Compound, Symmetry, System, Method, Remark, Highest zone-center phonon [cm-1]
ordered Sn0.3Si0.7, I-4m2, "-1.5% biaxial strain in the (001) plane, other dimensions held", GFN1-xTB (tight binding), without LO-TO splitting, 465
NiAs-type ScTe, -, +2% biaxial strain in the (11-20) plane, LDA, without LO-TO splitting, 228
ordered Sn0.25Ge0.125Si0.625, Cmm2, -, GFN1-xTB (tight binding), without LO-TO splitting, 467
ordered Hf1.5Zr0.5Sn, P-4m2, -0.5% biaxial strain in the (001) plane, PET-OMat-S (machine-learned potential), without LO-TO splitting, 214
RbCdCl3, P63/mmc, +0.75% biaxial strain in the (10-10) plane, PBEsol, without LO-TO splitting, 256
Li2GaAlSe4, I-42m, -, PBEsol+D3(BJ), without LO-TO splitting, 431
GaAl3AsSb3, P3m1, -1.2% uniaxial strain along [0001], PET-OMAD-S (machine-learned potential), without LO-TO splitting, 346
Cd5S4Se, R3m, at 8 GPa, PET-OMat-S (machine-learned potential), without LO-TO splitting, 330
Ga7P3As2Sb2, R3m, +1.2% shear strain between [11-20] and [0001], r2SCAN, without LO-TO splitting, 366
ZnHg4SSe4, Imm2, on the lattice of ZnCd4SSe4, r2SCAN, without LO-TO splitting, 256
Hg4BeSe2Te3, Imm2, -, r2SCAN, without LO-TO splitting, 415
Hf2AlN3, Immm, on the lattice of Hf2ZrN3, r2SCAN, without LO-TO splitting, 569